Simulation summary

Ba4SeTe3 [Cmmm], neutral Te vacancy (site 2 of 2), 32-atom cell by DFT-r2SCAN => average outward displacement of the defect's nearest neighbors 0.034 Å, largest displacement of a host atom 0.042 Å